Crystal & Space group & Case & Method & Remark & Result \\
\hline
gas-phase ligand-exchange reaction RuOF4 + BH3 → RuH(O)F3 + BH2F & - & - & ωB97M-V on a saddle from the learned potential OrbMol-v2 & not checked against measurements; DFT didn't confirm this saddle & saddle-point electronic energy on the singlet PES relative to the reactant asymptote -20.3 kJ/mol \\
a-InGaZnO4 (cooling rate 270 K/ps) & - & O atom (bonded to 2 In and 1 Ga; to 2 In, 1 Ga and 1 Zn without the defect; 3.46 Å from the defect) at interstitial H (charge +1; as a hydroxyl; nearest metals Zn at 2.6 Å, Zn at 2.6 Å, Zn at 2.7 Å, In at 2.9 Å and Ga at 3.1 Å) & r²SCAN & not checked against measurements; a learned potential made the glass; without the cell's charged background, about 0.2 eV higher per unit of positive charge; with the core hole its sign may differ & initial-state ΔBE(O 1s) vs. the O mean in the defect-free film -0.28 eV; change in the atom's initial-state O 1s binding energy on introducing the defect -0.21 eV \\
indium zinc oxide (amorphous, 1 In per 3 Zn) & - & O atom (bonded to 4 Zn; 3.54 Å from the defect) at an O vacancy (charge 0; the missing O was bonded to 1 In and 3 Zn; nearest metals Zn at 1.8 Å, Zn at 1.8 Å, Zn at 1.8 Å, In at 2.2 Å and Zn at 3.1 Å) & HSE06 on r2SCAN geometries & such values missed their lab check; a learned potential made the glass; includes a lasting rearrangement of the glass & ¹⁷O quadrupole coupling C_Q (eQV_zz/h) 2.06 MHz \\
hydroxylated monoclinic ZrO2(-111) with 4.5 bridging OH nm⁻² & - & reaction O-H* + Ru(tmm)(CO)3 → O-Ru(CO)3(tmm·H)* (Ru(tmm)(CO)3 = tricarbonyl(trimethylenemethane)ruthenium) at a full inhibitor layer of acetic acid (bound by AcOH + OH* → C2H3O2* + H2O; 4.5 per nm²), less one molecule per cell,, at a gas pressure of 10 Pa, in a 1.33 nm² simulation cell & transition-state theory on r2SCAN+rVV10 & not checked against measurements; with estimated vibrations & log₁₀ of the Arrhenius prefactor for the surface reaction starting from the adsorbed state, in s⁻¹, at 250 °C 13.2; log10(k/s⁻¹) from the adsorbed state at 250 °C -5.5 \\
4H-SiC & P63mc & Cl on C's site next to a vacancy of Si, 4H polytype, charge 0, spin 1/2, on the hexagonal site of C and the quasi-cubic site of Si, about C1 symmetry, nucleus: Si with 4 C at 1.83 to 1.90 Å, 1.83 Å from the atom with the most spin & PBEsol on HSE06 geometries & - & Voronoi spin population of the atom 0.011 electrons \\
Ru & P6_3/mmc & substrate-free layer, 1.71 nm thick, parallel to the (0001) plane, 8 layers of atoms, upper face decorated with ordered hydrogen adatoms at an areal density of 7.9 nm⁻² & PBEsol on rescaled r2SCAN geometries & not checked against measurements & surface binding energy per adsorbed H atom with respect to ½ H2 (negative if favourable, not ZPE-corrected) -0.81 eV \\
a-Si3N4 surface bearing 4.3 NH2 groups and 4.3 NH groups per nm² & - & bis(2,4-dimethylpentadienyl)ruthenium adsorbed on a full inhibitor layer of acetic acid (bound by AcOH + NH2* → C2H3O2* + NH3; 4.3 per nm²), less one molecule per cell,, supercell area of 1.16 nm² & transition-state theory on HSE06-D3(BJ)//r2SCAN+rVV10 & not checked against measurements; one patch of a glass that a learned potential made; the slab has a lower form; with estimated vibrations & activation energy for molecular desorption from the Arrhenius equation at 250 °C 0.76 eV; log10 of the molecular desorption rate constant in s⁻¹ at 150 °C 9.9; log10 of the molecular desorption rate constant in s⁻¹ at 250 °C 11.7; log10 of the molecular desorption rate constant in s⁻¹ at 350 °C 12.8 \\
polar orthorhombic (Pca21) Hf0.5Zr0.5O2 with Sc on 6.25% of the cation sites and W on 3.12% of the cation sites & - & stress-free, one quasi-random Zr15Hf14Sc2WO64 cell & GGA-PBEsol & not checked against measurements & average high-frequency dielectric constant ε∞ 5.41 \\